Computed values

Compound; Symmetry; Case; Functional; Remark; Atomic spin population (Voronoi partitioning) [electrons]
diamond cubic Si; -; Tc interstitial, charge -1, spin 1, about Td symmetry, nucleus: Si with 4 Si at 2.31 to 2.36 Å, 4.77 Å from the atom with the most spin, mean of 4 alike; r2SCAN on HSE06 geometries; sensitive to the k-mesh; 0.008
4H-CSi; P6₃mc; Al on the Si site paired with a C-site vacancy, 4H polytype, charge 0, spin 1/2, on the hexagonal site of C and the quasi-cubic site of Si, about Cs symmetry, nucleus: Si with 4 C at 1.88 to 1.89 Å, 3.04 Å from the atom with the most spin, mean of 2 alike; PBEsol on HSE06 geometries; -; 0.017
baddeleyite-type HfO₂; -; Au on the Hf site, charge +2, spin 1/2, about C1 symmetry, nucleus: Hf with 7 O at 2.01 to 2.29 Å, 2.19 Å from the atom with the most spin, mean of 2 alike; PBEsol on HSE06 geometries; -; -0.008
β-N₄Si₃; -; Ti on the Si site paired with a N-site vacancy, charge 0, spin 1/2, on the N site with 3 Si at a mean 1.73 Å, about Cs symmetry, nucleus: Si with 3 N at 1.75 Å, 2.77 Å from the atom with the most spin; r2SCAN on HSE06 geometries; -; 0.108